Calculated properties

Task: estimate the GGA-PBEsol result for the band of the Si-O stretch of O bonded to Hf and Si (mixed with the Hf-O stretch of O bonded to Hf and Si; one mode per cell) at the reacting site after the step O-Hf(C5H5)(NMe2)(OH)* + H2O → O-Hf(C5H5)(OH)2* + HNMe2 (earlier: HfCp(NMe2)3 binds at O-H and loses NMe2 as HNMe2, then H2O replaces the grafted group's NMe2 with OH, releasing HNMe2) on OH-terminated α-cristobalite SiO2(101) with 4.9 single Si-OH groups per nm² (1.6 nm² cell) (remark: such values missed their lab check in r2SCAN+rVV10; the product may have lower forms).
Answer: harmonic wavenumber 1032 cm-1

Q: What does HSE06 at r2SCAN's lattice give for the B_{Si}–V_{C} pair in 3C-SiC (3C polytype, charge +1, C3v symmetry, local vibrational mode: the only one, mostly of atoms other than the defect's B, 2-fold degenerate, in a phonon gap) (remark: its lab check passed, but had no case like this)?
A: The harmonic wavenumber is 701 cm-1.